Computed values

Formula  Symmetry  System  Theory  Volume [Å³ per atom]
tetragonal KAg₂PSe₄  No. 121  -  DFT-r2SCAN  26.1
CdZn3S4  Amm2  +1.6% biaxial strain in the (001) plane  Stillinger-Weber (force field)  21.4
NaSbN2  R-3m  -  PET-OMAD-S (machine-learned potential)  12.6
Ga$_{5}$B$_{2}$As$_{4}$Sb$_{3}$  R3m  -  DFT-PBEsol  22.2
Ti$_{2}$Ag$_{4}$S$_{2}$Te$_{3}$Se  P1  -  DFT-HSE06  27.4
Mg5ScPd3Zn3  Imm2  -  DFT-r2SCAN  16.7
SnNb$_{4}$Sc$_{4}$Ge$_{3}$  I4mm  -  r2SCAN+rVV10  19.5
GaCuZr  F$\bar{4}$3m  -  PET-OMat-S (machine-learned potential)  17.9